{"compound": "monoclinic Ti4VCrN6", "space_group": "C2/m", "system": "neutral Ti vacancy (site 2 of 2), 24-atom cell", "method": "DFT (LDA)", "remark": "doubtful", "electronic DOS in a window of about ±0.4 eV centered on the Fermi energy [states/eV per atom]": 0.466, "spin polarization around the Fermi energy [%]": 5.04, "total spin magnetic moment of the cell [Bohr magnetons]": 2.511, "maximum atom-resolved spin moment [Bohr magnetons]": 2.032}
{"compound": "tetragonal Mn2CoAl3", "space_group": "P4/mmm", "system": "neutral Co on the Mn site, 24-atom cell", "method": "DFT-r2SCAN", "electronic DOS in a window of about ±0.4 eV centered on the Fermi energy [states/eV per atom]": 0.459, "spin polarization around the Fermi energy [%]": -27.81, "total spin magnetic moment of the cell [Bohr magnetons]": 20.35, "maximum atom-resolved spin moment [Bohr magnetons]": 3.192}
{"compound": "monoclinic LaYb3S6", "space_group": "P2_1/m", "system": "As incorporated on the S sublattice (site 1 of 6), 1 in 24", "method": "mBEEF", "electronic DOS in a window of about ±0.4 eV centered on the Fermi energy [states/eV per atom]": 0.301}
{"compound": "orthorhombic LaUW2B8", "space_group": "Amm2", "method": "PBEsol+SOC", "electronic DOS in a window of about ±0.4 eV centered on the Fermi energy [states/eV per atom]": 0.517, "maximum atom-resolved spin moment [Bohr magnetons]": 0.313, "largest absolute orbital contribution to an atom's magnetic moment [Bohr magnetons]": 0.520, "formation energy referenced to the Cmmm phases of UWB4 and LaWB4 [meV atom⁻¹]": 18.43}
{"compound": "hexagonal Zr6MnInBi", "space_group": "P-6", "method": "vdW-DF-cx", "electronic DOS in a window of about ±0.4 eV centered on the Fermi energy [states/eV per atom]": 1.045}
{"compound": "tetragonal FeRh2Al3", "space_group": "P4/mmm", "system": "neutral Fe on the Rh site, 24-atom cell", "method": "DFT-r2SCAN", "remark": "doubtful", "electronic DOS in a window of about ±0.4 eV centered on the Fermi energy [states/eV per atom]": 0.355, "spin polarization around the Fermi energy [%]": -33.66, "total spin magnetic moment of the cell [Bohr magnetons]": 3.582, "maximum atom-resolved spin moment [Bohr magnetons]": 2.412}
{"compound": "hexagonal Zr5AlSn3", "space_group": "P6_3/mcm", "system": "B incorporated on the Al sublattice, 1 in 4", "method": "DFT-r2SCAN", "electronic DOS in a window of about ±0.4 eV centered on the Fermi energy [states/eV per atom]": 0.622}
{"compound": "hexagonal Mg2LaZn3", "space_group": "P6/mmm", "method": "vdW-DF-C09", "electronic DOS in a window of about ±0.4 eV centered on the Fermi energy [states/eV per atom]": 0.451}
{"compound": "orthorhombic ScZnIn2", "space_group": "Cmcm", "system": "neutral In vacancy, 32-atom cell", "method": "DFT-r2SCAN", "electronic DOS in a window of about ±0.4 eV centered on the Fermi energy [states/eV per atom]": 0.457}
{"compound": "ScFeAl5", "space_group": "P4/mmm", "system": "neutral Sc-on-Al antisite (12-fold site), 28-atom cell", "method": "DFT (LDA)", "remark": "doubtful: the average over energy may be far from the value at the Fermi level itself, and can even change the other way", "electronic DOS in a window of about ±0.4 eV centered on the Fermi energy [states/eV per atom]": 0.515}
{"compound": "trigonal NiCu3Al2", "space_group": "P3m1", "system": "Si incorporated on the Al sublattice (site 3 of 4), 25% Si", "method": "DFT-PBEsol", "remark": "doubtful: the cells may be in different spin or electronic states, so their differences needn't come from the stated change", "electronic DOS in a window of about ±0.4 eV centered on the Fermi energy [states/eV per atom]": 0.531, "total spin magnetic moment of the cell [Bohr magnetons]": 0.300}
{"compound": "cubic Ti2C", "system": "Y incorporated on the Ti sublattice, 1 in 32", "method": "DFT-HSE06", "electronic DOS in a window of about ±0.4 eV centered on the Fermi energy [states/eV per atom]": 0.359}